Be3Zn2CdSe3Te3 in Cm by HSE12s => calculated minimum direct band gap 1.841 eV